Calculated properties

r2SCAN+rVV10 predicts that paraelectric BaAl2O4 has a magnetic moment per atom of 0.0 μB/atom.